DFT results

compound	symmetry	functional	remark	result
AuSrTe3Y	No. 11	HSE06 + spin-orbit coupling	-	electrical conductivity per relaxation time σ/τ of the undoped material at 600 K 0.0015 ×10¹⁸ per Ω m s; electrical conductivity per relaxation time σ/τ of the undoped material at 900 K 0.036 ×10¹⁸ per Ω m s
InSr	No. 43	r²SCAN + spin-orbit coupling	The undoped crystal's own electrons and holes change the coefficient by 10 μV/K or more up to 10²⁰ per cm³ at 300 K, up to 10²¹ at 600 K and up to 10²¹ at 900 K, and the second set's often at heavier doping and lower temperature too. Those values, of which some even have their sign reversed, hang on the overlap, and on giving electrons and holes the same relaxation time. r2SCAN can close a real gap. HSE06 gives these bands no gap	undoped conductivity σ along lattice vector a divided by scattering time τ at 300 K 27 ×10¹⁸ per Ω m s; undoped conductivity σ along lattice vector a divided by scattering time τ at 600 K 33 ×10¹⁸ per Ω m s; undoped conductivity σ along lattice vector a divided by scattering time τ at 900 K 41 ×10¹⁸ per Ω m s; intrinsic b-axis conductivity normalised by the relaxation time τ at 300 K 16 ×10¹⁸ per Ω m s; intrinsic b-axis conductivity normalised by the relaxation time τ at 600 K 22 ×10¹⁸ per Ω m s; intrinsic b-axis conductivity normalised by the relaxation time τ at 900 K 29 ×10¹⁸ per Ω m s
CaSnS2	P21/m	r²SCAN + spin-orbit coupling	The undoped crystal's own electrons and holes change the coefficient by 10 μV/K or more up to 10¹⁸ per cm³ at 900 K, and the second set's often at heavier doping and lower temperature too. Those values hang on the gap, and on giving electrons and holes the same relaxation time. r2SCAN usually makes a gap too narrow. HSE06 gives these bands a gap of 0.81 eV	σ/τ (no doping, third principal direction, T = 300 K) 1.7e-06 ×10¹⁸ per Ω m s; σ/τ (no doping, third principal direction, T = 600 K) 0.0015 ×10¹⁸ per Ω m s; σ/τ (no doping, third principal direction, T = 900 K) 0.016 ×10¹⁸ per Ω m s
HfS4Ti	No. 10	r²SCAN + spin-orbit coupling	The undoped crystal's own electrons and holes change the coefficient by 10 μV/K or more up to 10¹⁹ per cm³ at 600 K and up to 10¹⁹ at 900 K, and the second set's often at heavier doping and lower temperature too. Those values hang on the gap, and on giving electrons and holes the same relaxation time. r2SCAN usually makes a gap too narrow. HSE06 gives these bands a gap of 1.08 eV	σ/τ (no doping, third principal direction, T = 300 K) 7.7e-05 ×10¹⁸ per Ω m s; σ/τ (no doping, third principal direction, T = 600 K) 0.052 ×10¹⁸ per Ω m s; σ/τ (no doping, third principal direction, T = 900 K) 0.64 ×10¹⁸ per Ω m s
GeMgP2	No. 115	HSE06 + spin-orbit coupling	-	undoped conductivity σ along lattice vector a divided by scattering time τ at 600 K 0.00082 ×10¹⁸ per Ω m s; undoped conductivity σ along lattice vector a divided by scattering time τ at 900 K 0.042 ×10¹⁸ per Ω m s; σc/τ (undoped, 600 K) 0.00053 ×10¹⁸ per Ω m s; σc/τ (undoped, 900 K) 0.026 ×10¹⁸ per Ω m s
AlB2-type B2Zr	-	HSE06 + spin-orbit coupling	-	electrical conductivity per relaxation time σ/τ of the undoped material at 300 K 470 ×10¹⁸ per Ω m s; electrical conductivity per relaxation time σ/τ of the undoped material at 600 K 470 ×10¹⁸ per Ω m s; electrical conductivity per relaxation time σ/τ of the undoped material at 900 K 470 ×10¹⁸ per Ω m s
Ga2PSb	No. 115	r²SCAN + spin-orbit coupling	The undoped crystal's own electrons and holes change the coefficient by 10 μV/K or more up to 10¹⁸ per cm³ at 600 K and up to 10¹⁹ at 900 K, and the second set's often at heavier doping and lower temperature too. Those values, of which some even have their sign reversed, hang on the gap, and on giving electrons and holes the same relaxation time. r2SCAN usually makes a gap too narrow. HSE06 gives these bands a gap of 0.68 eV	electrical conductivity per relaxation time σ/τ of the undoped material at 300 K 0.00047 ×10¹⁸ per Ω m s; electrical conductivity per relaxation time σ/τ of the undoped material at 600 K 0.059 ×10¹⁸ per Ω m s; electrical conductivity per relaxation time σ/τ of the undoped material at 900 K 0.43 ×10¹⁸ per Ω m s
AgCu2PS4	No. 121	r²SCAN + spin-orbit coupling	-	undoped conductivity σ along lattice vector a divided by scattering time τ at 900 K 0.00051 ×10¹⁸ per Ω m s; σc/τ (undoped, 900 K) 0.00034 ×10¹⁸ per Ω m s
As7In8P	No. 216	r²SCAN + spin-orbit coupling	The undoped crystal's own electrons and holes change the coefficient by 10 μV/K or more up to 10¹⁸ per cm³ at 300 K, up to 10¹⁹ at 600 K and up to 10¹⁹ at 900 K, and the second set's often at heavier doping and lower temperature too. Those values, of which some even have their sign reversed, hang on the gap, and on giving electrons and holes the same relaxation time. r2SCAN usually makes a gap too narrow. HSE06 gives these bands a gap of 0.47 eV	electrical conductivity per relaxation time σ/τ of the undoped material at 300 K 0.051 ×10¹⁸ per Ω m s; electrical conductivity per relaxation time σ/τ of the undoped material at 600 K 0.45 ×10¹⁸ per Ω m s; electrical conductivity per relaxation time σ/τ of the undoped material at 900 K 1.2 ×10¹⁸ per Ω m s
Sr4SbPO	I4mm	r²SCAN + spin-orbit coupling	-	undoped conductivity σ along lattice vector a divided by scattering time τ at 900 K 0.0014 ×10¹⁸ per Ω m s; σc/τ (undoped, 900 K) 0.00023 ×10¹⁸ per Ω m s
Cu2S4SnZn	No. 82	r²SCAN + spin-orbit coupling	The undoped crystal's own electrons and holes change the coefficient by 10 μV/K or more up to 10¹⁸ per cm³ at 600 K and up to 10¹⁹ at 900 K, and the second set's often at heavier doping and lower temperature too. Those values, of which some even have their sign reversed, hang on the gap, and on giving electrons and holes the same relaxation time. r2SCAN usually makes a gap too narrow. HSE06 gives these bands a gap of 1.32 eV	electrical conductivity per relaxation time σ/τ of the undoped material at 300 K 0.00015 ×10¹⁸ per Ω m s; electrical conductivity per relaxation time σ/τ of the undoped material at 600 K 0.047 ×10¹⁸ per Ω m s; electrical conductivity per relaxation time σ/τ of the undoped material at 900 K 0.39 ×10¹⁸ per Ω m s
Cu3O4P	No. 121	r²SCAN + spin-orbit coupling	The undoped crystal's own electrons and holes change the coefficient by 10 μV/K or more up to 10²¹ per cm³ at 300 K, up to 10²¹ at 600 K and up to 10²¹ at 900 K, and the second set's often at heavier doping and lower temperature too. Those values, of which some even have their sign reversed, hang on the overlap, and on giving electrons and holes the same relaxation time. r2SCAN can close a real gap. HSE06 gives these bands a gap of 1.26 eV	undoped conductivity σ along lattice vector a divided by scattering time τ at 300 K 15 ×10¹⁸ per Ω m s; undoped conductivity σ along lattice vector a divided by scattering time τ at 600 K 20 ×10¹⁸ per Ω m s; undoped conductivity σ along lattice vector a divided by scattering time τ at 900 K 26 ×10¹⁸ per Ω m s; σc/τ (undoped, 300 K) 12 ×10¹⁸ per Ω m s; σc/τ (undoped, 600 K) 16 ×10¹⁸ per Ω m s; σc/τ (undoped, 900 K) 22 ×10¹⁸ per Ω m s
BaCdGe	No. 194	r²SCAN + spin-orbit coupling	The undoped crystal's own electrons and holes change the coefficient by 10 μV/K or more up to 10²⁰ per cm³ at 300 K, up to 10²⁰ at 600 K and up to 10²⁰ at 900 K, and the second set's often at heavier doping and lower temperature too. Those values, of which some even have their sign reversed, hang on the overlap, and on giving electrons and holes the same relaxation time. r2SCAN can close a real gap. HSE06 gives these bands no gap	electrical conductivity per relaxation time σ/τ of the undoped material at 300 K 20 ×10¹⁸ per Ω m s; electrical conductivity per relaxation time σ/τ of the undoped material at 600 K 23 ×10¹⁸ per Ω m s; electrical conductivity per relaxation time σ/τ of the undoped material at 900 K 28 ×10¹⁸ per Ω m s
monoclinic P2Zn	-	HSE06 + spin-orbit coupling	-	electrical conductivity per relaxation time σ/τ of the undoped material at 900 K 0.0013 ×10¹⁸ per Ω m s
Sb2Ta	No. 12	HSE06 + spin-orbit coupling	-	electrical conductivity per relaxation time σ/τ of the undoped material at 300 K 22 ×10¹⁸ per Ω m s; electrical conductivity per relaxation time σ/τ of the undoped material at 600 K 27 ×10¹⁸ per Ω m s; electrical conductivity per relaxation time σ/τ of the undoped material at 900 K 33 ×10¹⁸ per Ω m s
GeIn2S4	No. 62	HSE06 + spin-orbit coupling	-	electrical conductivity per relaxation time σ/τ of the undoped material at 900 K 0.0016 ×10¹⁸ per Ω m s